Calculated properties

According to r²SCAN on HSE06 geometries, the H_{i}–N_{O} complex in beta-gallia (charge +1, spin 1/2, on the O site with 3 Ga at a mean 1.87 Å, about C1 symmetry, nucleus: Ga with 3 O at 1.80 to 1.94 Å and 1 N at 1.87 Å, 1.87 Å from the atom with the most spin) (remark: this charge is never the stable one; the isotropic part lacks core polarization; in a test radical the isotropic part was over 25% off the all-electron value) has a ⁶⁹Ga isotropic hyperfine coupling of -146 MHz and a b(⁶⁹Ga) (axial hf term, A∥ = a + 2b) of 3.24 MHz. At the r²SCAN on HSE06 geometries level, Sb_{N} in wurtzite gallium mononitride (charge +2, spin 1, about C1 symmetry, nucleus: Ga with 3 N at 1.89 to 1.92 Å and 1 Sb at 2.47 Å, 2.47 Å from the atom with the most spin) (remark: the ground state is unsure; the isotropic part lacks core polarization; in a test radical the isotropic part was over 25% off the all-electron value) shows a ⁶⁹Ga isotropic hyperfine coupling of -43.4 MHz and a b(⁶⁹Ga) (axial hf term, A∥ = a + 2b) of 11.2 MHz. At the DD-PBE0 on HSE06 geometries level, the N_{O}–Li_{Zn} complex in monoclinic indium gallium zinc oxide (space group #10) (Ga and Zn ordered in rows, charge +3, spin 1/2, on the O site with 2 Ga and 2 Zn at a mean 1.99 Å, about C1 symmetry, nucleus: Ga with 5 O at 1.86 to 2.12 Å, 3.25 Å from the atom with the most spin) (remark: the isotropic part lacks core polarization) shows a ⁶⁹Ga isotropic hyperfine coupling of 27.1 MHz and a b(⁶⁹Ga) (axial hf term, A∥ = a + 2b) of 2.94 MHz.